Calculations on a neutral Mo-on-Ag antisite in NbMo5PtAg (space group Pmm2) (32-atom cell) with r2SCAN+rVV10+SOC yield an average DOS within approximately ±0.4 eV of the Fermi level of 0.879 states/eV per atom. Calculations on Ni2Cu4Sn7Sb (space group Pm) with PBEsol+DMFT yield a largest long-lived d-shell local moment in the paramagnetic state of 0.046 μB, a maximum short-time (τ = 0) d-shell moment of 0.950 μB and a mass enhancement m*/m of 1.067. With LDA, we obtain for a neutral vacancy on the selenium sublattice (next to 3 Ge and 3 Sn) in Sn2GeSeTe2 (space group P3m1) (48-site supercell, all Δμ = 0 relative to the elemental phases) (remark: doubtful: it includes the strain energy of another functional's geometry) a ΔEf of 2.73 eV. Calculations on a LaNiCuAl2(100) slab (space group P4/nmm) (8.4 Å thick film) with r2SCAN yield a γ_surf of 1.31 J/m^2. With HSE06, we obtain for the (100) surface of Ta6CrRu (space group I4/mmm) (11.2 Å film) a theoretical band gap of 0.00 eV. Calculations on P substituting for O (next to 1 Te) in Bi6TeO12 (space group R-3) (1 in 24) with HSE06 yield a length of lattice vector c of 9.435 Å, a mean nearest-neighbor distance dNN of the dopant site of 2.463 Å and a relative change in volume per atom of 4.405 %. Calculations on a SrMgSn(100) slab (space group Pnma) (4.0 Å thick film) with SCAN+rVV10 (remark: doubtful: it includes the strain energy of another functional's geometry) yield a γ_surf of 0.91 J/m^2. With BEEF-vdW, we obtain for an Ir2CoNi(100) slab (space group I-4m2) (7.2 Å thick film) (remark: doubtful: it includes the strain energy of another functional's geometry) a γ_surf of 2.61 J/m^2. With HSE06, we obtain for Ti5SiCN3 (space group Imm2) an average volume per atom of 10.7 Å3/atom. With HSE06, we obtain for a neutral tellurium-on-copper antisite defect in CuCo2Te4 (space group I4_1/amd) (28-site supercell, all Δμ = 0 relative to the elemental phases) (remark: doubtful: it includes the strain energy of another functional's geometry) a ΔEf of 2.83 eV. Calculations on sodium at the potassium position in RbKMg2H6 (space group P4/mmm) (sublattice concentration 1/4) with v2-sregTM yield a theoretical widest gap in the density of states around EF of 2.665 eV and a theoretical E_LUMO − E_HOMO of 2.665 eV. Calculations on a neutral vacancy on the titanium sublattice (site 2 of 2) in TiNbC (space group R3m) (24 atoms/cell) with r2SCAN yield a mean outward NN displacement Δr around the defect of 0.046 Å and a maximum host-atom displacement of 0.086 Å. Calculations on a Ta2W(001) slab (space group I4/mmm) (9.8 Å thick film) with WC yield a WF of 4.07 eV. Calculations on a neutral vacancy on the cadmium sublattice (site 4 of 4) in Cd4Zn4SSe7 (space group P3m1) (48-site supercell, all Δμ = 0 relative to the elemental phases) with r2SCAN yield a ΔEf of 3.32 eV. With LDA, we obtain for a (100) film of Ba6CaMg (about 10 Å thick ({110} on the underlying tetragonal axes), with Y for the outermost Ca) a WF of 2.60 eV. With MS0, we obtain for hexagonal titanium diboride an average DOS within approximately ±0.4 eV of the Fermi level of 0.139 states/eV per atom.